First-principles data

NTiZr₂(11-20) [P6₃/mmc], 4.8 Å thick / DFT (LDA) / calculated energy band gap: 0.00 eV
TaW(110) [Fd-3m], 4.5 Å thick / DFT (r2SCAN) / mean NN distance: 2.615 angstrom / z_max − z_min of the slab's atomic positions: 2.381 angstrom / minimum nearest-neighbour distance: 2.571 angstrom
Nb₂PtSe₆ [C2/m], neutral oxygen at an interstitial site (Oᵢ), calculated in a cell of 27 atoms / DFT (LDA) / electronic DOS in a window of about ±0.4 eV centered on the Fermi energy: 0.246 states/eV per atom
MoSeTe [P6₃mc], two-dimensional (2D) nanosheet, 4 monolayers / sX-LDA (remark: doubtful) / work function φ: 5.99 eV
MnTiF6 [Fm-3m], (001) surface, 4.0 Å film / DFT (r2SCAN) / maximum site-projected spin moment: 4.324 μ_B
MoPdTi₂(110) [Fm-3m], 6.6 Å thick / DFT (r2SCAN) / surface energy σ: 2.38 J m⁻²
Hf₂N₄NbV(010) [Cm], 7.8 Å thick / hybrid DFT (HSE06) (remark: doubtful: it includes the strain energy of another functional's geometry) / surface energy σ: 2.70 J m⁻²
B2 PdSc, cadmium substitutional on palladium (Cd_Pd), on 1 of 16 sublattice sites / DFT-PBEsol / electronic DOS in a window of about ±0.4 eV centered on the Fermi energy: 0.730 states/eV per atom
AsCoO₄ [C2/m], two-dimensional (2D) nanosheet, 4 monolayers / sX-LDA / VBM depth below vacuum: 10.29 eV
Hf₂Te₃ [P2₁/m] / DFT-PBEsol / atomic volume: 26.7 A^3/atom
As₃Ga₃Ti₁₀ [P-62m] / HSE12 / electronic DOS in a window of about ±0.4 eV centered on the Fermi energy: 0.376 states/eV per atom
Cs2CaCd2Te4 [C2/m], neutral Ca-on-Cd antisite, 36-atom cell, from the pure elements / DFT (LDA) (remark: doubtful: it includes the strain energy of another functional's geometry) / defect formation energy: -2.16 eV
GaIn₄PSb₄ [Cm], neutral antimony antisite on the indium site (Sb_In) (site 1 of 4), calculated in a cell of 30 atoms / DFT-PBEsol / calculated largest energy gap near the Fermi level: 0.296 eV / calculated energy gap between occupied and unoccupied states: 0.296 eV
SrCaAuAl [Amm2], (110) surface, 9.4 Å film / DFT (r2SCAN) / surface energy σ: 0.66 J m⁻²
I₂PSbZn₂ [Pm] / HSE06+D3(BJ) / strong-absorption onset (α = 10 μm⁻¹): 2.549 eV / reflectance at 589 nm: 26.31 % / index of refraction n for 589 nm light: 3.101 / imaginary refractive index (589 nm): 0.114 / index of refraction n for 193 nm light: 1.524 / imaginary refractive index (193 nm): 2.137
Ga₂MnO₈W(010) [Cmmm], 10.0 Å thick / DFT (r2SCAN) / VBM depth below vacuum: 7.33 eV
Al₆Ga₃Zn₂ [R-3m], neutral gallium vacancy (V_Ga) (site 1 of 2), vs. pure elements, 44 atoms/cell / r²SCAN+D3(BJ) / defect formation energy: 0.23 eV
Pb2SnS2Se [Pm], neutral Pb vacancy (site 3 of 4), 24-atom cell, from the pure elements / MACE-MPA-0 (machine-learned potential) / defect formation energy: 1.19 eV
ZrTa3C4 [Pmmm], neutral Ta vacancy (site 2 of 2), 32-atom cell / DFT-PBEsol / electronic DOS in a window of about ±0.4 eV centered on the Fermi energy: 0.262 states/eV per atom
AuIr₂Zn₃ [Cmmm], neutral gold antisite on the iridium site (Au_Ir), calculated in a cell of 24 atoms / r²SCAN+SOC / electronic DOS in a window of about ±0.4 eV centered on the Fermi energy: 0.249 states/eV per atom
cubic GaS₈V₄(001), 14.3 Å thick / WC / work function φ: 5.18 eV
GaN₂Ti₄ [Cmcm], germanium substitutional on gallium (Ge_Ga), on 1 of 6 sublattice sites / SevenNet-0 (machine-learned potential) / substitution energy: -0.49 eV
Co₅Fe(110) [P4/mmm], 5.2 Å thick / vdW-DF-C09 / electronic DOS in a window of about ±0.2 eV centered on the Fermi energy: 1.403 states/eV per atom / spin polarization near E_F: -73.09 % / maximum site-projected spin moment: 2.893 μ_B
Ag₂Al₂Y [P4/nmm] / DFT-PBEsol / atomic volume: 19.4 A^3/atom
Ga-III [I4/mmm], (110) surface, 6.0 Å film / MVS (remark: doubtful) / electronic DOS in a window of about ±0.2 eV centered on the Fermi energy: 0.431 states/eV per atom
HfMoN₄Ti₂ [P2/m] / PET-OMat-S (machine-learned potential) (remark: doubtful: the cell and its end members may not have kept one structure) / energy relative to the composition-weighted average of Ti₃MoN₄ and Hf₃MoN₄ in their R-3m forms: 9.727 meV/atom
AgAuS₄SnSr [C2] / PET-OMat-S+D3(BJ) (machine-learned potential) / K_0: 37 GPa
Mo₂Ti, thin film exposing the (110) face, ≈11 Å thick, Ti → Ta substitution at the outermost Ti sites / DFT (r2SCAN) / work function φ: 4.65 eV
Ag₂La₃Zn(110) [P4/mmm], 5.3 Å thick / DFT-PBEsol / surface energy σ: 0.91 J m⁻²
In₂IrO₆(001) [Pnnm], 13.1 Å thick / DFT-PBEsol / work function φ: 4.90 eV
AgPt₅Zn₆ [Cmmm], neutral platinum vacancy (V_Pt) (site 1 of 3), calculated in a cell of 36 atoms / hybrid DFT (HSE06) / electronic DOS in a window of about ±0.4 eV centered on the Fermi energy: 0.198 states/eV per atom
2H-AgAlO₂, phosphorus substitutional on oxygen (P_O), on 1 of 16 sublattice sites / SCAN (remark: doubtful: it includes the strain energy of another functional's geometry) / substitution energy: 6.69 eV